Simulation summary

formula  symmetry  case  theory  remark  Fermi velocity averaged over the Fermi surface [10⁵ m/s]
zinc-blende HfN  -  -  PBEsol  doubtful  7.447
Nb₃Si (niobium silicide)  Pm3̄m, #221  -  PBEsol  -  3.004
CoAg  Pm-3m  -  PBEsol  doubtful  3.120
L12 Ni3Ge  Pm-3m  -  PBEsol  -  1.633
intermetallic PtAu  P6̄m2, #187  -  revPBE  -  7.019
CsCl-type RhMg  Pm3̄m, #221  -  PBE  doubtful  4.689
rock-salt TiC  -  (111) biaxial strain, ε∥ = +3%, ε⊥ = 0  PBE  doubtful  5.176
L12 CuPt3  Pm-3m  +2.4% shear strain between [110] and [001]  PBE  doubtful  3.857